First-principles data

Calculations on Si incorporated on the Hf sublattice adjacent to F incorporated on the O sublattice in baddeleyite-type HfO₂ (charge 0, spin 1/2, on the O site with 3 Hf at a mean 2.08 Å, about C1 symmetry, nucleus: Hf with 7 O at 2.03 to 2.24 Å, 3.48 Å from the atom with the most spin) with DD-PBE0 on HSE06 geometries yield an atomic spin population (Voronoi partitioning) of 0.006 electrons.
With PBEsol on HSE06 geometries, we obtain for vanadium (V, which isn't a vacancy) on Si's site next to interstitial C in 4H-SiC (P63mc) (4H polytype, charge +1, spin 1, on the quasi-cubic site of Si, about C3v symmetry, nucleus: V with 5 C at 1.75 to 2.24 Å and 3 Si at 2.58 Å, part of the defect and with the most spin) (remark: the ground state is unsure) an atomic spin population (Voronoi partitioning) of 0.771 electrons.